(100) intermetallic CaPtCuGa₂ surface (P4/nmm), 8.5 Å thick film by SG4 → WF 3.86 eV
barium strontium silicide (BaSrSi) (Pnma), (100) face, 12.6 Å thick film by BLYP → WF 1.69 eV